DFT results

Task: estimate the r²SCAN result for InSb(P2O7)2 (Pna21).
Answer: centre of the most intense infrared absorption band 1047 cm⁻¹, intensity of the strongest infrared line 1467 km/mol, ΣI_IR 16301 km/mol and maximum polar-mode LO frequency ω_LO 1301 cm⁻¹

Task: estimate the r²SCAN result for chalcopyrite BeSnP₂.
Answer: centre of the most intense infrared absorption band 538 cm⁻¹, intensity of the strongest infrared line 504 km/mol, ΣI_IR 1295 km/mol and maximum polar-mode LO frequency ω_LO 590 cm⁻¹

Task: estimate the r²SCAN result for SrTi4(PO4)6 (R-3).
Answer: centre of the most intense infrared absorption band 970 cm⁻¹, intensity of the strongest infrared line 10332 km/mol, ΣI_IR 55022 km/mol and maximum polar-mode LO frequency ω_LO 1236 cm⁻¹

Q: What does r²SCAN give for Na₂In₂SiS₆ (#9)?
A: The centre of the most intense infrared absorption band is 522 cm⁻¹, the intensity of the strongest infrared line is 512 km/mol, the ΣI_IR is 3336 km/mol and the maximum polar-mode LO frequency ω_LO is 556 cm⁻¹.

Task: estimate the r2SCAN+U and HSE06 result for Mn₂CrO₅ (#13).
Answer: centre of the most intense infrared absorption band 492 cm⁻¹, intensity of the strongest infrared line 1183 km/mol, ΣI_IR 6908 km/mol and maximum polar-mode LO frequency ω_LO 718 cm⁻¹

Q: What does r²SCAN give for lanthanum niobate (#36)?
A: The centre of the most intense infrared absorption band is 44 cm⁻¹, the intensity of the strongest infrared line is 1814 km/mol, the ΣI_IR is 9834 km/mol and the maximum polar-mode LO frequency ω_LO is 838 cm⁻¹.

Task: estimate the r2SCAN+rVV10 and r2SCAN result for Tl2ZnI4 (P21).
Answer: centre of the most intense infrared absorption band 176 cm⁻¹, intensity of the strongest infrared line 96.8 km/mol, ΣI_IR 524 km/mol and maximum polar-mode LO frequency ω_LO 190 cm⁻¹

Q: What does r²SCAN give for BaAgAuS₂ (#67)?
A: The centre of the most intense infrared absorption band is 109 cm⁻¹, the intensity of the strongest infrared line is 329 km/mol, the ΣI_IR is 1323 km/mol and the maximum polar-mode LO frequency ω_LO is 346 cm⁻¹.

Q: What does r²SCAN give for Mg₃PN (#127)?
A: The centre of the most intense infrared absorption band is 557 cm⁻¹, the intensity of the strongest infrared line is 1448 km/mol, the ΣI_IR is 5235 km/mol and the maximum polar-mode LO frequency ω_LO is 652 cm⁻¹.

Task: estimate the r2SCAN+rVV10 and r2SCAN result for Mo₂SeS₃ (#156).
Answer: centre of the most intense infrared absorption band 357 cm⁻¹, intensity of the strongest infrared line 48.0 km/mol, ΣI_IR 115 km/mol and maximum polar-mode LO frequency ω_LO 467 cm⁻¹

Q: What does r2SCAN+rVV10 and r2SCAN give for C₂H₂N₈O₃Pb (#15)?
A: The centre of the most intense infrared absorption band is 3529 cm⁻¹, the intensity of the strongest infrared line is 1296 km/mol, the ΣI_IR is 5527 km/mol and the maximum polar-mode LO frequency ω_LO is 3542 cm⁻¹.

Task: estimate the r2SCAN+U and HSE06 result for Sr8V6O19 (C2).
Answer: centre of the most intense infrared absorption band 378 cm⁻¹, intensity of the strongest infrared line 3329 km/mol, ΣI_IR 40514 km/mol and maximum polar-mode LO frequency ω_LO 879 cm⁻¹

Q: What does r2SCAN and HSE06 give for Eu₃GaO₆ (#36)?
A: The centre of the most intense infrared absorption band is 337 cm⁻¹, the intensity of the strongest infrared line is 886 km/mol, the ΣI_IR is 7181 km/mol and the maximum polar-mode LO frequency ω_LO is 670 cm⁻¹.

Q: What does r2SCAN+U and HSE06 give for Cr₄OF₁₁ (#1)?
A: The centre of the most intense infrared absorption band is 523 cm⁻¹, the intensity of the strongest infrared line is 1654 km/mol, the ΣI_IR is 7081 km/mol and the maximum polar-mode LO frequency ω_LO is 706 cm⁻¹.

Task: estimate the r2SCAN+rVV10 and r2SCAN result for (ClO₂)GeF₅ (#20).
Answer: centre of the most intense infrared absorption band 714 cm⁻¹, intensity of the strongest infrared line 168 km/mol, ΣI_IR 2217 km/mol and maximum polar-mode LO frequency ω_LO 1369 cm⁻¹

Task: estimate the r2SCAN+rVV10 and r2SCAN result for W₂MoSe₄S₂ (#156).
Answer: centre of the most intense infrared absorption band 291 cm⁻¹, intensity of the strongest infrared line 90.9 km/mol, ΣI_IR 134 km/mol and maximum polar-mode LO frequency ω_LO 426 cm⁻¹

Task: estimate the r2SCAN+U+rVV10 and HSE06 result for cesium manganese chloride (#166).
Answer: centre of the most intense infrared absorption band 233 cm⁻¹, intensity of the strongest infrared line 265 km/mol, ΣI_IR 744 km/mol and maximum polar-mode LO frequency ω_LO 300 cm⁻¹

Task: estimate the r2SCAN and PBEsol+U result for BaRuO3 (P3m1).
Answer: centre of the most intense infrared absorption band 366 cm⁻¹, intensity of the strongest infrared line 4242 km/mol, ΣI_IR 5649 km/mol and maximum polar-mode LO frequency ω_LO 669 cm⁻¹

Q: What does r²SCAN give for CuTaS₃ (#62)?
A: The centre of the most intense infrared absorption band is 167 cm⁻¹, the intensity of the strongest infrared line is 947 km/mol, the ΣI_IR is 1649 km/mol and the maximum polar-mode LO frequency ω_LO is 433 cm⁻¹.

Q: What does r2SCAN+rVV10 and r2SCAN give for Mg2Sn2As3P (C2)?
A: The centre of the most intense infrared absorption band is 339 cm⁻¹, the intensity of the strongest infrared line is 368 km/mol, the ΣI_IR is 2297 km/mol and the maximum polar-mode LO frequency ω_LO is 360 cm⁻¹.

Task: estimate the r2SCAN+rVV10 and r2SCAN result for NH₄NaPO₃F·H₂O (#7).
Answer: centre of the most intense infrared absorption band 3077 cm⁻¹, intensity of the strongest infrared line 1173 km/mol, ΣI_IR 10144 km/mol and maximum polar-mode LO frequency ω_LO 3613 cm⁻¹

Q: What does r²SCAN give for Ba₂AgSbO₆ (#87)?
A: The centre of the most intense infrared absorption band is 595 cm⁻¹, the intensity of the strongest infrared line is 3220 km/mol, the ΣI_IR is 8909 km/mol and the maximum polar-mode LO frequency ω_LO is 664 cm⁻¹.

Q: What does r2SCAN+U and HSE06 give for Ba₂Co₂ClF₇ (#11)?
A: The centre of the most intense infrared absorption band is 433 cm⁻¹, the intensity of the strongest infrared line is 364 km/mol, the ΣI_IR is 2630 km/mol and the maximum polar-mode LO frequency ω_LO is 511 cm⁻¹.

Q: What does r²SCAN give for BaSn₂F₆ (#15)?
A: The centre of the most intense infrared absorption band is 366 cm⁻¹, the intensity of the strongest infrared line is 475 km/mol, the ΣI_IR is 2538 km/mol and the maximum polar-mode LO frequency ω_LO is 492 cm⁻¹.